Simulation summary

Crystal	Method	Remark	Harmonic free energy of adsorption at 10 Pa (200 °C) [eV]	Harmonic free energy of adsorption at 10 Pa (300 °C) [eV]	Harmonic free energy of adsorption at 10 Pa (400 °C) [eV]
CF2O(ads) on Rh(100)	rev-vdW-DF2	this method missed its lab check on binding energies; some starts fell apart, so it may be short-lived	0.52	0.78	1.04
AlClI2* on Al/Cu-terminated η2-CuAl(001), Miller indices in the b < c < a setting	rev-vdW-DF2	this method missed its lab check on binding energies	-1.09	-0.82	-0.56
Al(N(CH3)2)2I adsorbed on Al/Cu-terminated θ-CuAl2(101)	r2SCAN+rVV10//rev-vdW-DF2	the same calculation in rev-vdW-DF2 missed its lab check on binding energies	-1.21	-0.89	-0.57
Al(N(CH3)2)2(CH3O) adsorbed on Al-terminated D023-ZrAl3(110)	r2SCAN+rVV10//rev-vdW-DF2	the same calculation in rev-vdW-DF2 missed its lab check on binding energies	-1.93	-1.58	-1.23